Simulation summary

compound; space group; theory; remark; result
BaScAuSe3; P21/m; hybrid DFT (HSE06); -; calculated E_gap 0.9 eV
C18H10Br2N2O4; P21/c; r²SCAN+D3(BJ); doubtful: the cell's symmetry or starting geometry may have kept it from a lower structure; "shortest O–X distance (X in the first shell) 1.234 Å; distance from oxygen to the furthest atom in its first coordination sphere 1.255 Å"